Simulation summary

DFT-HSE06 run on double perovskite Ba2MnWO6 (space group Fm-3m), (111) surface, ending in half a plane of Mn over BaO3, from the bulk band edges finished: ionization potential = 4.10 eV
r²SCAN+rVV10 run on InBi (space group P4/nmm), (100) surface, ending in half a plane of InBi over InBi finished: work function = 4.10 eV
DFT-r2SCAN run on InCe3 (space group #221), dilute Rh solute (remark: it replaces Ce) finished: heat of solution at saturation = 1.19 eV, change of volume = -25.3 Å³ per solute atom, solute moment = -0.1 μB
DFT-r2SCAN run on (GaxLu1−x)2O3 (x = 0.979) (space group #12), random alloy finished: mixing energy = 3.6 meV/atom, interaction parameter = 0.437 eV per shared site, density = 6.01 g/cm³, volume above Vegard's law = 0.3 %
r²SCAN with HSE06 band edges run on TaBaF7 (space group #205), F_i, optimal growth conditions for forming the defect finished: formation energy with Fermi level in mid gap = 0.86 eV
r²SCAN with HSE06 band edges run on HgAg2SiS4 (space group #31), Vac_Ag, optimal growth conditions for forming the defect finished: formation energy with Fermi level in mid gap = 0.10 eV
r²SCAN with HSE06 band edges run on holmium aluminum borate (HoAl3(BO3)4) (space group #155), Mg_Ho (remark: further charges may be stable) finished: unpaired electrons outside 4f shells (charge 0) = 1, unpaired electrons outside 4f shells (charge -1) = 0.00
r²SCAN with HSE06 band edges run on LaCN2F (space group #63) (remark: only lower bounds) finished: p type limit above valence band = 2.11 eV, n type limit below conduction band = 0.31 eV
r²SCAN+rVV10 with HSE06 band edges run on InScTe3 (space group #36), In_Te, crystallographic site 4a located at 0, 0.06, 0.75 (remark: further charges may be stable) finished: transition level above valence band (+3/+1) = 0.01 eV, transition level below conduction band (+3/+1) = 1.15 eV, transition level above valence band (+1/-1) = 0.70 eV, transition level below conduction band (+1/-1) = 0.46 eV
DFT-r2SCAN run on ordered Hf0.5Zr0.5O2 (space group #7), nearest-neighbor Ga_Hf–Sr_Hf pair, compositionally ordered alloy finished: metastable transition level above valence band (-2/-3) = 0.83 eV
r²SCAN with HSE06 band edges run on Nd2Ti2O5S2 (space group I4/mmm), Al on Ti's site, in the growth that favours it most finished: formation energy with Fermi level at valence band top (charge 0) = 1.54 eV, formation energy with Fermi level at valence band top (charge -1) = 1.54 eV
r²SCAN with HSE06 band edges run on calcium gallate (CaGa2O4) (space group #33), H_i, optimal growth conditions for forming the defect finished: formation energy with Fermi level in mid gap = 0.11 eV
r²SCAN+rVV10 with HSE06 band edges run on platinum disulfide (PtS2) (space group #166), Pt_i finished: transition level above valence band (+2/+1) = 0.89 eV, transition level below conduction band (+2/+1) = 1.18 eV, transition level above valence band (+1/0) = 1.16 eV, transition level below conduction band (+1/0) = 0.91 eV
DFT-r2SCAN run on ThCr2B6 (space group Immm), (100) surface, ending in ThCr2B6 over ThCr2B6 finished: surface energy = 2.86 J/m²
r²SCAN+U run on MnRbP2O7 (space group #14), (100) facet, outermost layer O, subsurface PO and 2 O finished: surface energy = 0.76 J/m²
r²SCAN+rVV10 run on Li(NH3)At (space group P21) finished: exfoliation energy = 15.3 meV/Å², exfoliation energy = 36 meV/atom, layer ionisation energy = 5.22 eV, layer electron affinity = 1.23 eV
DFT-r2SCAN run on Ba2MgB2O6 (space group #166), (0001) facet, outermost layer Ba, subsurface BO3 finished: tensile surface stress averaged over directions = -0.1 N/m
DFT-HSE06 run on zinc blende boron nitride, interstitial Zn (Zn_i) diffusion, charge state 0 (remark: At the highest saddle the closed shell isn't the lowest electronic state) finished: migration barrier (in all three dimensions) = 4.50 eV
DFT-r2SCAN run on GaBiTeO6 (space group #149), (11-20) facet, outermost layer a half-occupied layer of O, subsurface a half-occupied layer of O and O, from the bulk band edges finished: ionization potential = 6.73 eV
r²SCAN with HSE06 band edges run on Ruddlesden-Popper Sr2SnO4 (space group I4/mmm), F on O's site, site 4e at 0 0 0.16 finished: transition level above valence band (+1/-1) = 3.88 eV, transition level below conduction band (+1/-1) = 0.63 eV
DFT-r2SCAN run on SrCu2O4 (space group I41/a), (001) surface, ending in half a plane of Cu over 2 O finished: calculated gap at face = 1.02 eV
r²SCAN with HSE06 band edges run on Cs3IO5 (space group #63), Cl_O, 8g site at (0.19, 0.75, 0.25) finished: emission width at 300 K (hole capture at charge -1) = 0.59 eV
DD-RSH-CAM run on Ag4K2S3 (space group #12), Cl_S, Wyckoff site 4i, x = 0.35, y = 0, z = 0.46 finished: transition level above valence band (+1/0) = 1.26 eV, transition level below conduction band (+1/0) = 0.02 eV
PBE0 run on monoclinic zirconia, nearest-neighbor Mg_Zr–N_O pair (remark: the host may rearrange around N_O(+3)) finished: binding energy (positive if they attract) (Mg_Zr(0) + N_O(+3) → Mg_Zr–N_O(+3)) = 3.41 eV, binding energy (positive if they attract) (Mg_Zr(-2) + N_O(+3) → Mg_Zr–N_O(+1)) = 2.58 eV
DFT-HSE06 run on wurtzite gallium nitride, nearest-neighbor F_N–F_N pair finished: binding energy (positive if they attract) (Fermi level at the valence band's top) = -1.74 eV, binding energy (positive if they attract) (Fermi level at mid-gap) = -1.16 eV, binding energy (positive if they attract) (Fermi level at the conduction band's bottom) = 1.22 eV, binding energy (positive if they attract) (between neutral defects) = 1.22 eV
r²SCAN with HSE06 band edges run on AlBeLa3S7 (space group #173), Si_Al (remark: further charges may be stable) finished: emission width at 300 K (hole capture at charge -1) = 0.46 eV
DFT-HSE06 run on ordered Hg0.5Zn0.5Se (space group #122), Li_Zn (remark: further charges may be stable) finished: transition level above valence band (+1/-1) = 0.09 eV, transition level below conduction band (+1/-1) = 0.91 eV
DFT-r2SCAN run on VHfGe (space group #139), (101) facet, outermost layer a half-occupied layer of V, subsurface Hf finished: work function = 3.46 eV
r²SCAN with HSE06 band edges run on KCaF3 (space group Pnma), Nd on Ca's site, in the growth that favours it most finished: formation energy with Fermi level at valence band top (charge +1) = -6.43 eV, formation energy with Fermi level at valence band top (charge 0) = 1.62 eV, formation energy with Fermi level at valence band top (charge -1) = 10.13 eV
r²SCAN+rVV10 with HSE06 band edges run on AlSr3As3 (space group #64), Co_Al finished: emission width at 300 K (electron capture at charge 0) = 0.28 eV
r²SCAN with HSE06 band edges run on clinoenstatite (magnesium metasilicate), N_O, 4e position (0.39, 0.22, 0.51), grown under conditions most conducive to this defect finished: formation energy with Fermi level in mid gap = 1.70 eV
DFT-HSE06 run on Al4SnO7 (space group Pmn21), V on Al's site, site 4b at 0.24 0.67 0.01 finished: transition level above valence band (+2/+1) = 0.49 eV, transition level below conduction band (+2/+1) = 4.17 eV, transition level above valence band (+1/0) = 1.55 eV, transition level below conduction band (+1/0) = 3.12 eV, transition level above valence band (0/-1) = 4.31 eV, transition level below conduction band (0/-1) = 0.36 eV